First-principles data

According to r²SCAN, an O atom (neighbours Ga at 1.92 Å (which has 3 O), Zn at 1.93 Å (3 O), Zn at 1.94 Å (4 O), Zn at 2.08 Å (4 O); 2.83 Å from the defect) at an O vacancy (charge 0; the missing O was bonded to 2 Ga and 1 Zn; nearest metals Ga at 1.5 Å, Ga at 1.6 Å, Zn at 1.9 Å, Zn at 3.1 Å and Ga at 3.7 Å) in low-density a-InGaZnO₄ (ρ = 5.24 g/cm³) (remark: such values missed their lab check; a learned potential made the glass) has a C_Q(¹⁷O) of 2.72 MHz and an electric-field-gradient (EFG) asymmetry η of 0.75.